Ti2Ru4Ni2B (I4/mmm) was studied in MACE-MPA-0 (machine-learned potential), where its elastic stiffness coefficient c44 equals 75.14 GPa, its Poisson's ratio (Hill) equals 0.344, its longitudinal sound speed in the polycrystalline material equals 5.990 km/s, its transverse wave speed cT in a polycrystalline solid equals 2.922 km/s and its θD from the mean sound velocity equals 416.7 K. Ca3Al3Ge2NbO14 (P321) (keeping the Ca3Al3Si2NbO14 lattice) was studied in MACE-MPA-0 (machine-learned potential), where its elastic stiffness coefficient c44 equals 44.91 GPa, its Poisson's ratio (Hill) equals 0.342, its longitudinal sound speed in the polycrystalline material equals 6.544 km/s, its transverse wave speed cT in a polycrystalline solid equals 3.211 km/s and its θD from the mean sound velocity equals 464.3 K. Sc3Tl (Pm-3m) was studied in r²SCAN, where its elastic stiffness coefficient c44 equals 33.38 GPa, its Poisson's ratio (Hill) equals 0.317, its longitudinal sound speed in the polycrystalline material equals 4.055 km/s, its transverse wave speed cT in a polycrystalline solid equals 2.098 km/s and its θD from the mean sound velocity equals 245.4 K. ZrNbMnFe (F-43m) was studied in SG4, where its elastic stiffness coefficient c44 equals 52.24 GPa, its Poisson's ratio (Hill) equals 0.331, its longitudinal sound speed in the polycrystalline material equals 6.024 km/s, its transverse wave speed cT in a polycrystalline solid equals 3.029 km/s and its θD from the mean sound velocity equals 414.3 K. Pb6Si3C (R3m) was studied in PET-MAD-S 1.6 (machine-learned potential), where its elastic stiffness coefficient c44 equals 17.78 GPa, its Poisson's ratio (Hill) equals 0.345, its longitudinal sound speed in the polycrystalline material equals 2.997 km/s, its transverse wave speed cT in a polycrystalline solid equals 1.458 km/s and its θD from the mean sound velocity equals 156.8 K. Within SevenNet-0 (machine-learned potential), In6AlSb7 (R3m) is found to have an elastic stiffness coefficient c44 of 11.86 GPa, a Poisson's ratio (Hill) of 0.351, a Vickers hardness (empirical model) of 1.970 GPa, a longitudinal sound speed in the polycrystalline material of 3.293 km/s, a transverse wave speed cT in a polycrystalline solid of 1.579 km/s and a θD from the mean sound velocity of 160.8 K. Ni7Pt2 (P-31m) was studied in EAM (force field), where its elastic stiffness coefficient c44 equals 63.81 GPa, its Poisson's ratio (Hill) equals 0.338, its longitudinal sound speed in the polycrystalline material equals 4.735 km/s, its transverse wave speed cT in a polycrystalline solid equals 2.341 km/s and its θD from the mean sound velocity equals 346.8 K. Within PET-OMat-S (machine-learned potential), Ta2RuCo3 (R-3m) is found to have an elastic stiffness coefficient c44 of 104.5 GPa, a Poisson's ratio (Hill) of 0.304, a longitudinal sound speed in the polycrystalline material of 5.379 km/s, a transverse wave speed cT in a polycrystalline solid of 2.857 km/s and a θD from the mean sound velocity of 400.2 K. La2Ir3RhGe4 (P-4m2) was studied in PET-OMat-S (machine-learned potential), where its elastic stiffness coefficient c44 equals 55.50 GPa, its Poisson's ratio (Hill) equals 0.349, its longitudinal sound speed in the polycrystalline material equals 4.310 km/s, its transverse wave speed cT in a polycrystalline solid equals 2.075 km/s and its θD from the mean sound velocity equals 260.2 K. Si13C (I-4m2) was studied in PET-OMat-S (machine-learned potential), where its elastic stiffness coefficient c44 equals 77.50 GPa, its Poisson's ratio (Hill) equals 0.225, its Vickers hardness (empirical model) equals 9.622 GPa, its longitudinal sound speed in the polycrystalline material equals 8.679 km/s, its transverse wave speed cT in a polycrystalline solid equals 5.170 km/s and its θD from the mean sound velocity equals 641.2 K. LaRuMnSi2 (I-4m2) was studied in LDA (remark: doubtful), where its elastic stiffness coefficient c44 equals 81.50 GPa, its magneto-crystalline anisotropy energy per atom (positive values indicate an easy axis) equals 0.123 meV/atom, its magnetocrystalline anisotropy constant K (K > 0 for an easy axis) equals 1.191 MJ/m³, its mL (most magnetic element) equals 0.029 μ_B, its Poisson's ratio (Hill) equals 0.300 and its longitudinal sound speed in the polycrystalline material equals 5.590 km/s. Within MACE-MPA-0 (machine-learned potential), LaBiGeN2O2 (P3m1) is found to have an elastic stiffness coefficient c44 of 10.16 GPa, a Poisson's ratio (Hill) of 0.394, a longitudinal sound speed in the polycrystalline material of 4.446 km/s, a transverse wave speed cT in a polycrystalline solid of 1.857 km/s and a θD from the mean sound velocity of 238.8 K. Within MACE-MPA-0 (machine-learned potential), CoAu2PdIn (P3m1) is found to have an elastic stiffness coefficient c44 of 20.34 GPa, a Poisson's ratio (Hill) of 0.397, a longitudinal sound speed in the polycrystalline material of 3.266 km/s, a transverse wave speed cT in a polycrystalline solid of 1.351 km/s and a θD from the mean sound velocity of 172.0 K. Within PET-MAD-S 1.6 (machine-learned potential), FrKNaBi (P-3m1) is found to have an elastic stiffness coefficient c44 of 6.66 GPa, a Poisson's ratio (Hill) of 0.179, a longitudinal sound speed in the polycrystalline material of 2.219 km/s, a transverse wave speed cT in a polycrystalline solid of 1.388 km/s and a θD from the mean sound velocity of 127.2 K. Within GGA-PBEsol, MgSn4Se5 (I4/m) is found to have an elastic stiffness coefficient c44 of 15.27 GPa and a Poisson's ratio (Hill) of 0.280. SrCd3Ga2 (P6/mmm) was studied in PET-OMat-S (machine-learned potential) (remark: doubtful: it relaxed to a cell whose proportions differ from the given one's by over 8%), where its elastic stiffness coefficient c44 equals 9.53 GPa, its Poisson's ratio (Hill) equals 0.365, its longitudinal sound speed in the polycrystalline material equals 2.908 km/s, its transverse wave speed cT in a polycrystalline solid equals 1.342 km/s and its θD from the mean sound velocity equals 153.8 K. Within PET-OMat-S (machine-learned potential), UCu2Ge2 (P4/nmm) is found to have an elastic stiffness coefficient c44 of 49.17 GPa, a Poisson's ratio (Hill) of 0.326, a longitudinal sound speed in the polycrystalline material of 4.003 km/s, a transverse wave speed cT in a polycrystalline solid of 2.032 km/s and a θD from the mean sound velocity of 263.7 K. Within PET-OMat-S (machine-learned potential), Cu6AlGe (P4/mmm) is found to have an elastic stiffness coefficient c44 of 57.64 GPa, a Poisson's ratio (Hill) of 0.363, a longitudinal sound speed in the polycrystalline material of 4.693 km/s, a transverse wave speed cT in a polycrystalline solid of 2.178 km/s and a θD from the mean sound velocity of 314.0 K. Ga3AlAsSb3 (R3m) was studied in SevenNet-l3i5 (machine-learned potential), where its elastic stiffness coefficient c44 equals 17.78 GPa, its Poisson's ratio (Hill) equals 0.285, its Vickers hardness (empirical model) equals 2.902 GPa, its longitudinal sound speed in the polycrystalline material equals 3.578 km/s, its transverse wave speed cT in a polycrystalline solid equals 1.963 km/s and its θD from the mean sound velocity equals 214.2 K. CuCrTe2 (R-3m) was studied in PET-OMat-S (machine-learned potential), where its elastic stiffness coefficient c44 equals 6.97 GPa and its Poisson's ratio (Hill) equals 0.354. Within PET-OMat-S (machine-learned potential), TaTiWMo5 (I4mm) is found to have an elastic stiffness coefficient c44 of 66.48 GPa, a Poisson's ratio (Hill) of 0.344, a longitudinal sound speed in the polycrystalline material of 5.410 km/s, a transverse wave speed cT in a polycrystalline solid of 2.639 km/s and a θD from the mean sound velocity of 349.8 K. PdGe4 (P3121) was studied in r²SCAN, where its elastic stiffness coefficient c44 equals 39.58 GPa, its Poisson's ratio (Hill) equals 0.320, its longitudinal sound speed in the polycrystalline material equals 4.345 km/s, its transverse wave speed cT in a polycrystalline solid equals 2.236 km/s and its θD from the mean sound velocity equals 283.4 K. Ni2Cu2InSn (P-6m2) was studied in PET-OMat-S (machine-learned potential), where its elastic stiffness coefficient c44 equals 19.41 GPa and its Poisson's ratio (Hill) equals 0.412. Mg7Bi2 (P-31m) was studied in PET-MAD-S 1.6 (machine-learned potential), where its elastic stiffness coefficient c44 equals 16.28 GPa, its Poisson's ratio (Hill) equals 0.334, its longitudinal sound speed in the polycrystalline material equals 3.833 km/s, its transverse wave speed cT in a polycrystalline solid equals 1.912 km/s and its θD from the mean sound velocity equals 220.2 K. Within r²SCAN, Sc8Ge4TeSe3 (R-3m) (keeping the Sc8Si4TeSe3 lattice) (remark: doubtful: differences from other cells or methods may come from unequal k-meshes, smearings or other settings) is found to have an elastic stiffness coefficient c44 of 62.57 GPa. Y4CPb2 (I4/mmm) was studied in SevenNet-l3i5 (machine-learned potential), where its elastic stiffness coefficient c44 equals 4.48 GPa, its Poisson's ratio (Hill) equals 0.374, its longitudinal sound speed in the polycrystalline material equals 3.561 km/s, its transverse wave speed cT in a polycrystalline solid equals 1.600 km/s and its θD from the mean sound velocity equals 179.8 K. ordered Sn0.625Si0.375 (P-4m2) was studied in MACE-MPA-0 (machine-learned potential), where its elastic stiffness coefficient c44 equals 18.95 GPa, its Poisson's ratio (Hill) equals 0.362, its Vickers hardness (empirical model) equals 2.436 GPa, its longitudinal sound speed in the polycrystalline material equals 3.923 km/s, its transverse wave speed cT in a polycrystalline solid equals 1.825 km/s and its θD from the mean sound velocity equals 199.0 K. RbLi2AsCl6 (R-3) was studied in SevenNet-l3i5 (machine-learned potential), where its elastic stiffness coefficient c44 equals 4.15 GPa, its Poisson's ratio (Hill) equals 0.305, its longitudinal sound speed in the polycrystalline material equals 3.199 km/s, its transverse wave speed cT in a polycrystalline solid equals 1.694 km/s and its θD from the mean sound velocity equals 184.4 K. Within LDA, MgY (Pm-3m) (keeping the MgLa lattice) is found to have an elastic stiffness coefficient c44 of 32.24 GPa, a longitudinal sound speed in the polycrystalline material of 4.011 km/s, a transverse wave speed cT in a polycrystalline solid of 2.285 km/s and a θD from the mean sound velocity of 246.8 K. As measured, unstrained MgY (Pm-3m) has a C44 of 39 GPa. Within MACE-MPA-0 (machine-learned potential), HfRh4In2Si (P4/mmm) is found to have an elastic stiffness coefficient c44 of 51.37 GPa, a Poisson's ratio (Hill) of 0.368, a longitudinal sound speed in the polycrystalline material of 4.649 km/s, a transverse wave speed cT in a polycrystalline solid of 2.123 km/s and a θD from the mean sound velocity of 283.1 K. Within r²SCAN, SrRu2S6 (P-31m) is found to have an elastic stiffness coefficient c44 of 67.71 GPa, a Poisson's ratio (Hill) of 0.265, a longitudinal sound speed in the polycrystalline material of 6.050 km/s, a transverse wave speed cT in a polycrystalline solid of 3.419 km/s and a θD from the mean sound velocity of 423.9 K. Within r²SCAN, TiSeO (P31) (keeping the GeSeO lattice) is found to have an elastic stiffness coefficient c44 of -4.70 GPa.